First-principles data

compound & case & functional & remark & result \\
\hline
amorphous In-Zn oxide (In:Zn = 1:5) & Zn atom (bonded to 4 O; 3.06 Å from the defect) at an O vacancy (charge +2; the missing O was bonded to 4 Zn; nearest metals Zn at 2.1 Å, Zn at 2.4 Å, Zn at 2.5 Å, Zn at 3.1 Å and Zn at 3.2 Å) & HSE06 on r2SCAN geometries & such values missed their lab check; a learned potential made the glass; includes a lasting rearrangement of the glass & nuclear quadrupole coupling constant C_Q of ⁶⁷Zn 24.4 MHz \\
amorphous ternary oxide containing indium and zinc in a mole ratio of 5 to 1 & Zn atom (neighbours O at 1.92, 1.96 and 1.99 Å; H at 1.77 Å; nearest metal Zn at 2.80 Å; 1.77 Å from the defect) at an O vacancy holding one H (charge +1; as H on metal; the missing O was bonded to 1 In and 2 Zn; nearest metals Zn at 1.8 Å, Zn at 1.9 Å, In at 2.0 Å, In at 3.2 Å and In at 3.7 Å) & LAK on r2SCAN geometries & such values missed their lab check; a learned potential made the glass & nuclear quadrupole coupling constant C_Q of ⁶⁷Zn -20.1 MHz; quadrupolar asymmetry parameter η$_{Q}$ 0.75 \\
amorphous ternary oxide containing gallium and zinc in a mole ratio of 1 to 1 & Zn atom (bonded to 5 O at 1.90 to 2.40 Å), defect-free, melt-quenched sample 5 & r2SCAN with semicore states & such values missed their lab check; a learned potential made the glass & nuclear quadrupole coupling constant C_Q of ⁶⁷Zn 27.9 MHz \\
non-crystalline In–Ga–Zn oxide with [In]:[Ga]:[Zn] = 1:1:2 & Zn atom (bonded to 4 O; 3.94 Å from the defect) at interstitial H (charge -1; as a hydroxyl; nearest metals Zn at 2.5 Å, Zn at 2.5 Å, Zn at 2.7 Å, Ga at 2.8 Å and In at 3.1 Å) & LAK on r2SCAN geometries & such values missed their lab check; a learned potential made the glass; it may ionize in a larger cell; metals trap two of the electrons, and in HSE06 such forms are almost never as stable as charge +1; includes a lasting rearrangement of the glass & nuclear quadrupole coupling constant C_Q of ⁶⁷Zn -19.9 MHz \\
amorphous-phase InGaZnO$_{4}$ & Zn atom (bonded to 4 O; 2.82 Å from the defect) at an O vacancy holding two H (charge 0; as one H on metal and a hydroxyl; the missing O was bonded to 3 In; nearest metals In at 2.0 Å, In at 2.2 Å, In at 2.3 Å, Zn at 3.0 Å and In at 3.2 Å) & HSE06 on r2SCAN geometries & such values missed their lab check; a learned potential made the glass; includes a lasting rearrangement of the glass & nuclear quadrupole coupling constant C_Q of ⁶⁷Zn 24.1 MHz \\
non-crystalline In–Ga–Zn oxide with [In]:[Ga]:[Zn] = 5:1:3 & Zn atom (bonded to 4 O; 3.13 Å from the defect) at interstitial H (charge -1; as a hydroxyl; nearest metals Zn at 2.4 Å, Zn at 2.5 Å, In at 2.7 Å, In at 3.0 Å and Zn at 3.1 Å) & r2SCAN & such values missed their lab check; a learned potential made the glass; it may ionize in a larger cell; metals trap two of the electrons, and in HSE06 such forms are almost never as stable as charge +1 & nuclear quadrupole coupling constant C_Q of ⁶⁷Zn 19.8 MHz; quadrupolar asymmetry parameter η$_{Q}$ 0.67 \\
non-crystalline In–Ga–Zn oxide with [In]:[Ga]:[Zn] = 2:1:3 & Zn atom (bonded to 4 O at 1.93 to 2.01 Å), defect-free, melt-quenched sample 3 & LAK on r2SCAN geometries & such values missed their lab check; a learned potential made the glass & nuclear quadrupole coupling constant C_Q of ⁶⁷Zn 25.3 MHz \\
non-crystalline In–Ga–Zn oxide with [In]:[Ga]:[Zn] = 1:2:1 & Zn atom (bonded to 4 O at 1.96 to 2.12 Å), defect-free, melt-quenched sample 8 & LAK on r2SCAN geometries & such values missed their lab check; a learned potential made the glass & nuclear quadrupole coupling constant C_Q of ⁶⁷Zn -21.2 MHz \\